Compound	System	Theory	Result
aqueous [Co(NO$_2$)(H$_2$O)$_4$]⁺ ion	distorted octahedral, quartet, ligand bound by 2 O; ligand, in any protonation state: nitrite	ωB97M-V/SMD//B3LYP-D4 with no outer waters	Wiberg bond order of the Co–O bond to the ligand 0.18; lowest Co–OH2 Wiberg bond index 0.15; largest Co–O(water) Wiberg bond index 0.17
[Co(HO$_2$)(OH)(H$_2$O)$_4$] dissolved in water	octahedral, quartet, ligand bound by 1 O, protonated at O; ligand, in any protonation state: peroxide	ωB97M-V/SMD//B3LYP-D4 with no outer waters	Wiberg bond order of the Co–O bond to the ligand 0.31; Co–OH Wiberg bond index 0.26; lowest Co–OH2 Wiberg bond index 0.11; largest Co–O(water) Wiberg bond index 0.14